1. CaYLi2Pb2 in P-3m1: GGA-PBEsol (remark: without LO-TO splitting) highest zone-center phonon 380 cm-1